Computed values

Calculations on SnLi8As (R-3m) with PBE yield a formation enthalpy of -0.43 eV atom⁻¹.

With r²SCAN, we obtain for InAu5 (P6_322) a cell volume per atom of 18.1 Å3/atom.

With LAK, we obtain for rubidium monophosphide (P2_12_12_1) a formation enthalpy of -0.53 eV atom⁻¹.

Calculations on MgTeO3 (R3c) with HSE06 yield a calculated minimum direct energy gap of 2.75 eV.

With r²SCAN, we obtain for NaSH (P21/m) a calculated E_gap of 3.97 eV.

With r²SCANh, we obtain for YPb2F7 (P1) a formation enthalpy of -3.37 eV atom⁻¹.

Calculations on Be3H4F2 (C2) with HSE06 yield a cell volume per atom of 11.3 Å3/atom.

Calculations on Re3RbBr10 (C2/m) with r²SCAN+rVV10 yield a theoretical density of 5.89 g/cc, an E_compound − E_competing phases of 18 meV atom⁻¹ and a cohesive energy per atom of 3.50 eV atom⁻¹.

Calculations on Bi2CuCs3 (C2/m) with r²SCAN yield a formation enthalpy of -0.28 eV atom⁻¹.

With PBE, we obtain for Z-phase TaCrN a formation enthalpy of -0.76 eV atom⁻¹.

Calculations on BrF2 (P1) with r²SCAN+rVV10 yield a formation enthalpy of -0.80 eV atom⁻¹.

With an optimally tuned hybrid (PBE-based), we obtain for CsAs4O6Cl (P6/mmm) a tuned SR EXX fraction of 40.6 % and a spatial spread of the Wannier orbital on which the hybrid functional is tuned of 1.67 Å².